At the r²SCAN+rVV10 level, monoclinic Ca2 In1 Rh1 (space group Cm) shows a 450 nm reflectance of 45 %, a 550 nm reflectance of 48 %, a 633 nm reflectance of 51 % and a 650 nm reflectance of 50 %.

According to r2SCAN meta-GGA, orthorhombic Fe2 O5 Sr3 (space group Immm) has an average spin moment per Fe atom including induced moments of 3.88 μB.